Computed values

Mn5V4O12 (C2/c, no. 15) / r2SCAN+U / occupation n_3d per Mn atom 5.1 / Mn 3d-band center vs. VBM (occupied states) -3.57 eV / occupation n_3d per V atom 3.1 / V 3d-band center vs. VBM (occupied states) -2.42 eV / occupation n_2p per O atom 5.1 / O 2p-band center vs. VBM (occupied states) -4.59 eV